Within DFT-PBE, a sheet of indium(I) iodide is found to have a VBM depth below vacuum of 4.88 eV.
A sheet of orthorhombic tin monoxide (Pmn21) (4 monolayers) was studied in DFT (LDA), where its VBM depth below vacuum equals 5.15 eV. In the lab, SnO (P4/nmm) shows an ionisation energy of 4.65 eV (film, p-type, measured in air, photoelectron spectroscopy in air).